Calculated properties

[HSE06] BiLaNa2Te4 (space group P2/m, No. 10): calculated bandgap = 1.80 eV
[LDA (VWN)] Ni6SbSn (space group P-6m2, No. 187): calculated bandgap = 0.00 eV